DFT results

Ca3GeTe4 (R3m) was studied in r2SCAN+rVV10, where its net moment equals 0.00 μB/atom. Lu₂Al (Pnma, #62) (element: Al) was studied in r2SCAN+rVV10, where its field gradient Vzz at Al equals -0.99 10²¹ V/m², its asymmetry η of the gradient at Al equals 0.53, its quadrupole coupling of ²⁷Al equals 3.51 MHz and its frequency of ²⁷Al's highest NQR line equals 1.00 MHz.